Calculated properties

crystal & case & theory & harmonic wavenumber of the lowest-frequency vibrational mode [1/cm] \\
\hline
gaseous Os(C7H10)(C6H6) (C7H10 has SMILES CC1=CCCC=C1) & from the crystal with space group P212121, 4 formula units per primitive cell, hypothetical packing copied from the Ru analogue & rev-vdW-DF2 & 28 \\